Simulation summary

- Rb₆HgSe₄(101̄0) [P6₃mc], top layer Rb, then 2 Rb, from the bulk band edges: r2SCAN+rVV10 electron affinity 1.4 eV